Formula	Symmetry	Case	Functional	Remark	Result
cubic NiSbTe(001) surface	P2$_1$3, cubic	6.3 Å film	GGA-PBEsol	-	density of states within about 0.2 eV of the Fermi level 0.792 states/eV per atom
hexagonal YbNiAl(10$\bar{1}$0) surface	P$\bar{6}$2m, hexagonal	17.1 Å film	HSE06 hybrid DFT	doubtful	density of states within about 0.2 eV of the Fermi level 0.465 states/eV per atom
tetragonal Cr$_2$Mn$_3$Al	P4/mmm, tetragonal	-	HISS	-	density of states within about 0.2 eV of the Fermi level 0.226 states/eV per atom
orthorhombic Mg$_4$La$_2$PtAg(110) surface	Amm2, orthorhombic	3.9 Å film	vdW-DF2	-	density of states within about 0.2 eV of the Fermi level 0.914 states/eV per atom
tetragonal Nb$_2$MoGa$_2$	P4/mbm, tetragonal	-	HSE06 hybrid DFT	-	density of states within about 0.2 eV of the Fermi level 0.245 states/eV per atom
Sr$_2$Cu$_3$Al$_6$	-	(10$\bar{1}$0)-oriented slab, about 13 Å thick (on the ordered crystal's own axes), with Ag for the outermost Cu	MGGAC	doubtful	density of states within about 0.2 eV of the Fermi level 0.337 states/eV per atom
orthorhombic Ta$_3$W$_2$C$_5$(010) surface	Immm, orthorhombic	8.8 Å film	rev-vdW-DF2	-	density of states within about 0.2 eV of the Fermi level 0.391 states/eV per atom
cubic PdHg	P2$_1$3, cubic	-	GGA-PBEsol	-	density of states within about 0.2 eV of the Fermi level 0.419 states/eV per atom
cubic MgScPtAu	F$\bar{4}$3m, cubic	-	HSE06 hybrid DFT	-	density of states within about 0.2 eV of the Fermi level 0.405 states/eV per atom; mean Fermi velocity 9.525 10⁵ m/s
tetragonal YRuSi(100) surface	P4/nmm, tetragonal	18.7 Å film	HISS	-	density of states within about 0.2 eV of the Fermi level 0.521 states/eV per atom
orthorhombic V$_9$Cu(010) surface	Cmmm, orthorhombic	7.9 Å film	GGA-PBEsol	-	density of states within about 0.2 eV of the Fermi level 1.347 states/eV per atom
orthorhombic NiSn$_2$(100) surface	Pnma, orthorhombic	10.1 Å film	GGA-PBEsol	-	density of states within about 0.2 eV of the Fermi level 0.668 states/eV per atom
Ca2AgGaN	P21/m	-	HSE12s	-	density of states within about 0.2 eV of the Fermi level 0.261 states/eV per atom
tetragonal TiNb$_2$Mo$_3$	P4/mmm, tetragonal	-	MS-B86bl	-	density of states within about 0.2 eV of the Fermi level 1.103 states/eV per atom
Ti2ZnAl3	P63/mmc	(10-10) surface, 4.4 Å film	GGA-PBEsol	-	density of states within about 0.2 eV of the Fermi level 0.905 states/eV per atom
Nb4V2Mo3	P-3m1	-	r2SCAN meta-GGA	-	density of states within about 0.2 eV of the Fermi level 1.027 states/eV per atom
monoclinic Pt$_5$Al(100) surface	C2/m, monoclinic	11.5 Å film	HSE06 hybrid DFT	-	density of states within about 0.2 eV of the Fermi level 0.541 states/eV per atom
hexagonal BaAuSn(11$\bar{2}$0) surface	P$\bar{6}$m2, hexagonal	9.8 Å film	WC	-	density of states within about 0.2 eV of the Fermi level 0.574 states/eV per atom
CaRuSn	-	(100) film, about 9 Å thick (on the ordered crystal's own axes)	GGA-PBEsol	-	density of states within about 0.2 eV of the Fermi level 0.711 states/eV per atom
MoPt2	Immm	(001) surface, 8.3 Å film	DFT-LDA	-	density of states within about 0.2 eV of the Fermi level 0.895 states/eV per atom
Hf$_2$Pd$_2$Au	-	(001)-oriented slab, about 10 Å thick (on the ordered crystal's own axes)	HSE06 hybrid DFT	-	density of states within about 0.2 eV of the Fermi level 0.463 states/eV per atom
monoclinic Hf$_2$RuAu$_6$	C2/m, monoclinic	-	DFT-LDA	-	density of states within about 0.2 eV of the Fermi level 0.363 states/eV per atom
tetragonal Ti$_2$Cr(101) surface	I4/mmm, tetragonal	14.5 Å film	r2SCAN meta-GGA	-	density of states within about 0.2 eV of the Fermi level 1.469 states/eV per atom
tetragonal U$_2$N$_2$Te(101) surface	I4/mmm, tetragonal	11.0 Å film	DFT-LDA	-	density of states within about 0.2 eV of the Fermi level 1.954 states/eV per atom; spin polarisation near the Fermi level 95.36 %; largest spin moment on one atom 1.491 μB